With PBEsol, we obtain for YLu2Au3 (P4/mmm) (remark: doubtful) an extinction coefficient κ (λ = 589 nm) of 2.522.
With r2SCAN, we obtain for RbBrI6 (C2/m) (on the lattice of CsBrI6) (remark: doubtful) an extinction coefficient κ (λ = 589 nm) of 0.945.
Calculations on Rh5GaAs (P4/mmm) with r2SCAN (remark: doubtful: two programs disagree under PBEsol) yield an extinction coefficient κ (λ = 589 nm) of 4.168 and a refractive index at 193 nm of 1.424.
With r2SCAN, we obtain for In3PAsSb (Pm) (-1.2% uniaxial strain along [100]) (remark: doubtful) an extinction coefficient κ (λ = 589 nm) of 1.034.
With SG4, we obtain for Sn2BiAsSe2S3 (Cm) (remark: doubtful) an extinction coefficient κ (λ = 589 nm) of 3.427.
With r2SCAN, we obtain for ordered Cd0.8Zn0.2S (I-4m2) ((001) biaxial strain, ε = -2.4%) (remark: doubtful) an extinction coefficient κ (λ = 589 nm) of 0.227.
Calculations on Hg8S3O2SeTe2 (Pmm2) (in the Cd8S3O2SeTe2 lattice) with PBEsol (remark: doubtful) yield an extinction coefficient κ (λ = 589 nm) of 1.114.
Calculations on ScBiO4 (Cmmm) ((010) biaxial strain, ε = +1%) with r2SCAN (remark: doubtful: two programs disagree under PBEsol) yield an extinction coefficient κ (λ = 589 nm) of 0.341, a refractive index at 193 nm of 2.341 and an extinction coefficient κ (λ = 193 nm) of 1.518.
With r2SCAN, we obtain for Mn3AuN (P-4m2) (remark: doubtful: two programs disagree under PBEsol) an extinction coefficient κ (λ = 589 nm) of 2.549.
Calculations on niobium arsenide (NbAs) (Pnma) (in the MoAs lattice) with r2SCAN (remark: doubtful: two programs disagree under PBEsol) yield an extinction coefficient κ (λ = 589 nm) of 2.538.
With r2SCAN, we obtain for CaCu2GeS4 (I-42m) (remark: doubtful: two programs disagree under PBEsol) an extinction coefficient κ (λ = 589 nm) of 0.157.
With BEEF-vdW, we obtain for Sc3SbSe2Te4 (Pm) (remark: doubtful) an extinction coefficient κ (λ = 589 nm) of 1.995.